Computed values

formula; symmetry; case; functional; remark; result
CoCu6Al3; P3m1; Li substituting for Cu (site 5 of 6), 4.17% Li; PBEsol+DMFT; -; "largest lasting magnetic moment of any d shell in the paramagnetic regime 0.485 μ_B; largest unscreened (instantaneous) d-shell local moment 1.480 μ_B"
tetragonal TaFeIrAl; #119; Sn substituting for Al, 1 in every 8 substituted; r2SCAN; -; "electronic DOS in a window of about ±0.4 eV centered on the Fermi energy 0.368 states/eV per atom; total magnetic moment per cell 0.000 μ_B; maximum atom-resolved spin moment 2.035 μ_B"
(110)-oriented tetragonal BaSr3S4 surface; #123; 6.1 Å thick film; r2SCAN; -; VBM depth below vacuum 4.45 eV
orthorhombic SrPb2F6; #71; neutral native Sr interstitial, pure-element reservoirs, 36-atom supercell; SevenNet-l3i5 (machine-learned potential); -; formation energy -0.74 eV
(11-20)-oriented trigonal Cs2PdTeO6 surface; #164; 12.8 Å thick film; vdW-DF2; -; calculated minimum direct band gap 1.926 eV
tetragonal Ir5Pt; #123; -; r2SCAN; -; "a 2.726 angstrom; c-axis length 11.62 angstrom; ρ 22.24 g/cm^3; mean nearest-neighbour distance 2.697 angstrom; min. internuclear distance 2.683 angstrom"
(110)-oriented tetragonal TaW4Ir5 surface; #123; 7.8 Å thick film; r2SCAN+rVV10; -; E_vac − EF 4.91 eV
Nb2Cu; -; (001) film, about 9 Å thick; HSE06; -; calculated energy band gap 0.00 eV
monoclinic Zr5NbC5; #12; Hf substituting for Zr (site 1 of 3), 1 in every 15 substituted; HSE06; -; electronic DOS in a window of about ±0.4 eV centered on the Fermi energy 0.256 states/eV per atom
tetragonal La2ScPt4Ga3; #115; neutral Pt vacancy defect (site 2 of 3), 30 atoms per supercell; PBEsol; -; electronic DOS in a window of about ±0.4 eV centered on the Fermi energy 0.673 states/eV per atom
Hf2TiTaN; P4/mmm; neutral Ta vacancy, 40-atom cell, from the pure elements; optB86b-vdW; doubtful: it includes the strain energy of another functional's geometry; formation energy 1.92 eV
Ba3ScZr2O9; P-3m1; Sr substituting for Ba (site 2 of 2), 1 in 6; PBEsol; -; electronic DOS in a window of about ±0.4 eV centered on the Fermi energy 0.662 states/eV per atom
(11-20)-oriented rhombohedral LaFeO3 surface; #167; 10.9 Å thick film; PBEsol; -; "electronic DOS in a window of about ±0.2 eV centered on the Fermi energy 0.523 states/eV per atom; spin polarization ratio near the Fermi energy -73.32 %; maximum atom-resolved spin moment 2.861 μ_B"
CoAl5; P-3m1; (10-10) surface, 12.1 Å film; PBEsol+SOC; -; γ_surf 1.23 J m-2
tetragonal FeIr2Pt; #119; -; PBEsol; -; total magnetic moment per atom 0.76 μ_B/atom
(100)-oriented orthorhombic YCo2AlC surface; #63; 5.7 Å thick film; PBEsol; -; electronic DOS in a window of about ±0.2 eV centered on the Fermi energy 0.775 states/eV per atom